At the RPBE on r2SCAN geometries level, Nb at an Ti site in a-Ti35Al15N50 (mean over sites) (remark: not checked against measurements; a learned potential made the glass; sites were chosen for an easy hop of the host's atom) shows a binding energy with an adjacent titanium vacancy, positive when binding is favorable of 0.09 eV, an energy barrier for hopping into an adjacent Ti vacancy of 0.62 eV and a ΔEa vs Ti self-diffusion, vacancy hop (barrier difference − binding) of 0.07 eV.

At the DFT-r2SCAN level, Li at an Ti site in a-Ru50Ti50 (mean over sites) (remark: not checked against measurements; a learned potential made the glass; only 1 site gave a value; sites were chosen for an easy hop of the host's atom) shows a binding energy with an adjacent titanium vacancy, positive when binding is favorable of -0.09 eV and an energy barrier for hopping into an adjacent Ti vacancy of 0.58 eV.

At the RPBE on r2SCAN geometries level, V at an Ti site in a-Ti35Al15N50 (mean over sites) (remark: not checked against measurements; a learned potential made the glass; only 2 sites gave a value; sites were chosen for an easy hop of the host's atom) shows a binding energy with an adjacent titanium vacancy, positive when binding is favorable of -0.14 eV and a ΔEa vs Ti self-diffusion, vacancy hop (barrier difference − binding) of 0.37 eV.

At the DFT-r2SCAN level, Zn at an Ti site in a-Ru50Ti50 (mean over sites) (remark: not checked against measurements; a learned potential made the glass; only 1 site gave a value; sites were chosen for an easy hop of the host's atom) shows a binding energy with an adjacent titanium vacancy, positive when binding is favorable of 0.02 eV and an energy barrier for hopping into an adjacent Ti vacancy of 0.99 eV.